{"formula": "CSi3", "sg": "P-4m2, no. 115", "case": "P replacing Si (next to 2 C), dopant: P, 8.33%", "xc": "DFT-PBE", "length of lattice vector a [Å]": 3.464, "lattice parameter c [Å]": 4.971, "average distance from the dopant site to its 2 nearest neighbors [Å]": 2.039, "atomic volume change ΔΩ/Ω_0 [%]": -0.092}
{"formula": "SbNbS4", "sg": "P3m1", "case": "Zr substituting for Nb, 1 in 4", "xc": "PBE+D3(BJ)", "length of lattice vector a [Å]": 3.534, "lattice parameter c [Å]": 11.71, "average distance from the dopant site to its 6 nearest neighbors [Å]": 2.565, "atomic volume change ΔΩ/Ω_0 [%]": 1.909}
{"formula": "ordered PbTe0.5S0.5", "sg": "C2/m, no. 12", "xc": "DFT-PBEsol", "length of lattice vector a [Å]": 7.558, "length of lattice vector b [Å]": 4.364, "lattice parameter c [Å]": 7.548, "theoretical density [g cm⁻³]": 8.125, "avg. NN distance r_NN [Å]": 3.034, "mean Te–neighbor distance (6 nearest neighbors) [Å]": 3.196}
{"formula": "Al2CuIr", "sg": "P4/mmm, no. 123", "xc": "DFT-PBEsol", "length of lattice vector a [Å]": 2.965, "lattice parameter c [Å]": 5.979, "theoretical density [g cm⁻³]": 9.783, "avg. NN distance r_NN [Å]": 2.567, "shortest nearest-neighbor distance [Å]": 2.559}